Computed values

formula; symmetry; case; theory; remark; Sn 3d BE shift referenced to the tin-on-hafnium defect with charge 0 [eV]
monoclinic HfO2; P2_1/c; Sn_Hf–Lu_Hf complex, charge -1, atom: Sn with 7 O at 2.00 to 2.52 Å, part of the defect; HSE06 ΔSCF on r2SCAN geometries; such values missed their lab check, which had only other elements; -0.27